Simulation summary

Al4Ni3Ag [P-4m2] by MACE-MPA-0 (machine-learned potential) => bulk modulus 128 GPa
CsLiTeBr₄Cl₂ [C2, No. 5] by DFT (PBEsol) => bulk modulus 12 GPa
HfSnSe₂Te₂ [Cm, No. 8], keeping the HfTiSe₂Te₂ lattice by r²SCAN+D3(BJ) => bulk modulus 46 GPa
Sr₂CdZnO₂Te₂ [P3m1, No. 156] by DFT (PBEsol) => bulk modulus 50 GPa
RuCo₂NiAl₂ [P3m1, No. 156] by PET-OMat-S (machine-learned potential) => bulk modulus 182 GPa
MgPt₂ [Fd3̄m, No. 227] by DFT (LDA) => bulk modulus 196 GPa
MgHg₄S₄Se [Imm2, No. 44] by DFT (PBEsol) => bulk modulus 58 GPa
Hf₂ZrPd₄Ge₂Si₂ [Immm, No. 71], keeping the Hf₂ZrNi₄Ge₂Si₂ lattice by PET-OMat-S (machine-learned potential) => bulk modulus 286 GPa
Y₂Cr₂CSi₂ [C2/m, No. 12] by PET-OMat-S (machine-learned potential) => bulk modulus 124 GPa
CsTlZn2P2 [P-3m1] by DFT (LDA) => bulk modulus 49 GPa
ThSi2-type yttrium disilicide by hybrid DFT (HSE06) => bulk modulus 91 GPa
W₃MoS₇Te [P3m1, No. 156] by GFN1-xTB (tight binding) (remark: doubtful: it relaxed to a cell whose proportions differ from the given one's by over 8%) => bulk modulus 66 GPa